DFT results

Au at an Ta site in a-Ta₃₉Al₁₄N₄₇, averaged over sites; r2SCAN (remark: a learned potential made the glass); Bader effective charge of Au, positive for electron loss: -0.83 e; volume of the Bader basin of Au: 21.9 Å^3; magnetic moment of the gold atom, m(Au): 0 μ_B; nearest-neighbor distance of Au: 2.23 Å
nickel disilicide in Fm3̄m, migration of the Au interstitial; r2SCAN; Q_Bader(Au), lowest-energy state: -0.72 e; magnetic moment of Au in the lowest-energy state: 0 μ_B; defect relaxation volume in the ground state: 20.1 Å^3; closest Au-Si contact in the lowest-energy structure: 2.49 Å; closest Au-Ni contact in the lowest-energy structure: 2.52 Å
niobium disilicide in P6₂22, Au_Nb; r2SCAN; QTAIM atomic charge q(Au): -0.76 e; Au site moment, m(Au): 0 μ_B; relaxation volume: 1.9 Å^3; minimum Au-Si distance: 2.67 Å; minimum Au-Nb distance: 3.23 Å